{"formula": "monoclinic Ca₅N₂S₂", "sg": "No. 12", "xc": "GGA-PBEsol", "calculated band gap [eV]": 1.5}
{"formula": "triclinic KCN₆O₂", "sg": "No. 2", "xc": "HISS", "calculated band gap [eV]": 5.0}
{"formula": "VRu3Ge2", "sg": "P4/mmm", "xc": "HSE12", "calculated band gap [eV]": 0.0}
{"formula": "cubic lithium nickel silicide LiNi₂Si", "sg": "No. 225", "case": "(110)-oriented surface, thickness t = 5.8 Å", "xc": "mBEEF", "calculated band gap [eV]": 0.0}
{"formula": "trigonal PbMnTeO₆", "sg": "No. 149", "case": "(112̄0)-oriented surface, thickness t = 5.1 Å", "xc": "PBEsol+DMFT", "remark": "not the ground state", "calculated band gap [eV]": 1.3}
{"formula": "calcium indium fluoride CaInF₆", "case": "(001)-oriented slab, about 13 Å thick, with chlorine in place of the outermost fluorine", "xc": "HSE", "calculated band gap [eV]": 0.0}
{"formula": "lanthanum iridium germanide LaIr₄Ge₆", "case": "(001)-oriented slab, around 9 Å in thickness, indices relative to the ordered structure's axes", "xc": "HSE", "calculated band gap [eV]": 0.0}
{"formula": "tetragonal magnesium ruthenium germanide MgRu₂Ge₂", "sg": "No. 139", "case": "(100)-oriented surface, thickness t = 8.4 Å", "xc": "HSE", "calculated band gap [eV]": 0.0}
{"formula": "ScTi3", "case": "(001) film, about 9 Å thick ({0001} on the underlying hexagonal axes)", "xc": "GGA-PBEsol", "calculated band gap [eV]": 0.0}
{"formula": "Na2MgSnSe4", "sg": "I-4", "case": "(100) surface, 13.8 Å film", "xc": "HISS", "calculated band gap [eV]": 3.0}
{"formula": "Ba2SrCaSe3S", "sg": "P1", "xc": "SCAN0", "calculated band gap [eV]": 3.8}
{"formula": "cubic potassium barium mercury antimonide KBaHgSb", "sg": "No. 216", "case": "(110)-oriented surface, thickness t = 11.6 Å", "xc": "r²SCAN", "calculated band gap [eV]": 1.0}